First-principles data

Task: estimate the r²SCAN+rVV10 result for In2Bi [Fmmm, no. 69].
Answer: hyperbolic window width 0.00 eV and average interband ε₂ between 800 and 2500 nm 51

Task: estimate the r²SCAN result for PtCu5Au2 [I4/mmm].
Answer: Re εr at 633 nm wavelength -11 and imaginary permittivity ε″ at 633 nm 14

Q: What does r²SCAN give for RbNdMo2O8 [Pbcn]?
A: The average QTAIM atomic volume of Rb is 27.1 Å³, the average QTAIM atomic volume of Nd is 16.0 Å³, the average QTAIM atomic volume of Mo is 10.2 Å³ and the average QTAIM atomic volume of O is 16.5 Å³.

Task: estimate the r²SCAN result for Ba2SrWO6 [C2/m, no. 12].
Answer: unsigned quadrupole coupling constant (QCC) of Sr 19.3 MHz, maximum strontium nuclear quadrupole resonance (NQR) frequency 3.13 MHz, EFG Vzz (W) 1.71 ×10²¹ V/m² and asymmetry parameter η of the W EFG tensor 0.86